Computed values

wurtzite ZnSe [P63mc], Zn on Se's site, in the growth that favours it most by r2SCAN with HSE06 band edges -> defect formation energy ΔH_D,q (q = +2, E_F = E_V) 0.20 eV, defect formation energy ΔH_D,q (q = +1, E_F = E_V) 1.44 eV, defect formation energy ΔH_D,q (q = 0, E_F = E_V) 2.90 eV, defect formation energy ΔH_D,q (q = -1, E_F = E_V) 4.93 eV, defect formation energy ΔH_D,q (q = -2, E_F = E_V) 7.55 eV
NiAs-type FeSb (10-10) surface, top layer Sb, then 2 Fe by r2SCAN -> atom-projected moment m of the Fe atoms closest to the surface 2.73 μ_B